Simulation summary

PBEsol predicts that Au3Al [I4/mmm] has a N(E) within ~0.2 eV of E_F of 0.298 states/eV per atom and a Fermi-surface average of v_F of 9.352 10⁵ m/s.
LDA gives CaIrIn2 [Cmcm] (remark: doubtful: it includes the strain energy of another functional's geometry) an enthalpy of formation of -0.46 eV/atom.
HSE06 predicts that PbGe2Cl6 [C2/m] (-3% uniaxial strain along [100], other dimensions held) has a calculated lowest direct band-gap energy E_dir of 3.717 eV and a m_h* (harmonic average over directions) of 1.980 m_e.
PBEsol gives SrLaZn2Si2 [C2/c] a N(E) within ~0.4 eV of E_F of 0.493 states/eV per atom and an energy relative to the ordered P-3m1 structure of 23.46 meV per atom.
r²SCAN predicts that RuNi5 [Amm2] (+3.6% biaxial strain in the (010) plane) (remark: doubtful) has a strain energy of 33.59 meV per atom and an average of the two in-plane principal stresses (tension taken as positive) of 13.04 GPa.
MS-B86bl predicts that Y2Cr2C3 [C2/m] (-2% biaxial strain in the (001) plane) has a V/N of 13.2 Å^3/atom.
HSE06 gives ScZrTaO6 [P42nm] (at 5 GPa) a calculated lowest direct band-gap energy E_dir of 4.766 eV.
r²SCAN predicts that Mg4SnSe5 [R-3m] (+1.12% shear strain between [0001] and [11-20]) has a m_h* (harmonic average over directions) of 0.663 m_e, a strain energy of 0.368 meV per atom and a tangential stress of 0.480 GPa.
AM05 gives bcc Sn a N(E) within ~0.2 eV of E_F of 0.589 states/eV per atom and a Fermi-surface average of v_F of 14.62 10⁵ m/s.
evGW0@r2SCAN predicts that NaCaLaBr6 [P3] (on the lattice of NaSrLaBr6) has a calculated energy band gap of 6.64 eV.
r²SCAN predicts that Zr3GaN [Cmcm] has a unit-cell parameter a of 3.398 angstrom, a unit cell dimension b of 11.41 angstrom, a unit-cell edge length c of 8.850 angstrom, a calculated density of 6.915 g cm⁻³, an average nearest-neighbor distance ⟨d_NN⟩ of 2.384 angstrom and a distance from gallium to the closest atom in its first coordination shell of 2.809 angstrom.
r2SCAN+rVV10 gives TiMnTe4 [P-3m1] (+3% biaxial strain in the (0001) plane) a calculated energy band gap of 0.00 eV.
r²SCAN predicts that Cd5Se4Te [Immm] has a N(E) within ~0.2 eV of E_F of 0.142 states/eV per atom.
PET-OMAD-S (machine-learned potential) predicts that BaIn4As2 [C2/m] has an enthalpy of formation of -0.29 eV/atom.
vdW-DF-cx gives Ge5Te7 [C2/m] (remark: doubtful) a N(E) within ~0.4 eV of E_F of 0.554 states/eV per atom.
LDA predicts that MoZrVS6 [P3m1] has a net spin moment of 0.10 μ_B/atom.